Simulation summary

* AlN(0001) surface with three F atoms per four surface Al atoms, surface Al atom (bonded to 3 N, and to O of the adsorbate; 1.8 Å below the adsorbate-free surface's top heavy atom; one of 2 alike) beside intact adsorbed MoO2Cl2, coverage 1.00 per nm²: PBEsol ΔSCF on r²SCAN+rVV10 geometries (remark: its lab check passed, but had no case like this; the slab has an unscreened polarization field; the slab's own field lowers the top's lines by roughly 0.55 eV against the substrate's; its calibration, in a metal, may not carry over; a bond of the surface opens) Al 2p3/2 binding energy (referenced to the vacuum level of the adsorbate-free surface, calibrated to one measured line) 80.04 eV
* non-crystalline SiO2 carrying 4.1 OH per nm² of surface, Al atom (in AlBr; bonded to Br, and to 3 O of the surface) of the adsorbed product of the step O-H* + O-AlBr2* → (O)2AlBr* + HBr (earlier: AlBr3 monomer binds at O-H and loses Br as HBr), coverage 0.69 per nm²: r²SCAN ΔSCF on r²SCAN+rVV10 geometries (remark: its lab check passed, but had no case like this; one small patch, and a learned potential made the glass; the surface is metastable, as it has a lower form; its calibration, in a metal, may not carry over; the product may have lower forms) Al 2p3/2 binding energy (referenced to the vacuum level of the adsorbate-free surface, calibrated to one measured line) 80.91 eV
* hydroxyl-covered α-Al2O3(0001) bearing 5.1 bridging and 5.1 terminal OH per nm², surface Al atom (bonded to 4 O, and to Br of the adsorbate; 1.6 Å below the adsorbate-free surface's top heavy atom) beside reacted HBr (split into Br (on Al) and H (on O)), coverage 0.73 per nm²: PBEsol ΔSCF on r²SCAN+rVV10 geometries (remark: its lab check passed, but had no case like this; its calibration, in a metal, may not carry over; other products may be lower) Al 2p3/2 binding energy (referenced to the vacuum level of the adsorbate-free surface, calibrated to one measured line) 80.02 eV
* β-Si3N4(0001) with 6.0 F and 6.0 NH per nm², Al atom (bonded to 3 Cl, and to F of the surface) of intact adsorbed AlCl3, coverage 0.67 per nm²: r²SCAN ΔSCF on r²SCAN+rVV10 geometries (remark: its lab check passed, but had no case like this; its calibration, in a metal, may not carry over) Al 2p3/2 binding energy (referenced to the vacuum level of the adsorbate-free surface, calibrated to one measured line) 81.00 eV
* bare Al(111), surface Al atom (bonded to 6 Al, and to C and Co of the adsorbate; 0.3 Å above the adsorbate-free surface's top heavy atom) beside the adsorbed product of the step Co(C5H5)(CO)* → Co(C5H5)* + CO* (earlier: CoCp(CO)2 dissociates at its bond to CO), coverage 0.91 per nm²: RPBE ΔSCF on r²SCAN+rVV10 geometries (remark: its lab check passed, but had no case like this; the product may have lower forms) EB(Al 2p3/2) (EF = 0, calibrated to one experimental line) 72.80 eV, Al 2p3/2 chemical shift referenced to the substrate's own Al 2p3/2 line 0.15 eV